First-principles data

At the r2SCAN+U level, NiFe₂SiO₆ in Pna2₁ shows a max. atomic moment of 3.78 μ_B, a net magnetization of 0.22 T and an energy gain of the FM state over the most stable alternative spin configuration of -168 meV per magnetic atom.
At the DFT-r2SCAN level, SrCoMnN₂ in C2 shows a calculated band gap of 0.26 eV.
At the DFT-r2SCAN level, RhGa₃ in Cmcm shows a bulk modulus B0 of 114 GPa.
According to DFT-r2SCAN, NiInC in P3̄m1 has a net magnetization of 0.00 μB per atom.
According to DFT-r2SCAN, BaNi₂Fe₂N₄ in P4/nbm has a density of 5.38 g/cm3, a signed distance to the hull of all other phases (positive above) of 198 meV per atom, a cohesive energy per atom of 4.58 eV/atom and a density of states at the Fermi energy of 0.26 per eV per atom.
At the DFT-r2SCAN level, MgIn2Ga in P4/mmm shows a ΔHf of -0.03 eV/atom.
At the DFT-r2SCAN level, Sr₄SiSe₂ in I4̄2d shows a calculated direct band gap of 1.24 eV.
According to DFT-r2SCAN, Ge₆Sb in R3̄m has a density of 5.26 g/cm3, a signed distance to the hull of all other phases (positive above) of 34 meV per atom and a cohesive energy per atom of 3.65 eV/atom.
According to r2SCAN+rVV10, Bi₂SiS₅ in P1̄ has a volume per atom of 27.0 Å3/atom.
At the the learned potential PET-MAD, at its own relaxed structure and not DFT's level, Lu₂ZnO₄ in Pmn2₁ shows an equilibrium volume predicted by a machine-learned interatomic potential of 12.66 Å3/atom, a formation energy from a machine learning potential at its own optimized geometries of -3.144 eV/atom and a machine-learned force field energy above the hull of competing phases at MLFF-optimised geometries of 92 meV per atom.
According to DFT-r2SCAN, LaNiB in P4/nmm has a density of 6.24 g/cm3, a signed distance to the hull of all other phases (positive above) of 50 meV per atom, a cohesive energy per atom of 5.30 eV/atom and a density of states at the Fermi energy of 0.55 per eV per atom.
At the HSE06 with spin-orbit coupling level, Cs2Ag2ZnAs2 in C2/m shows a calculated band gap of 2.45 eV.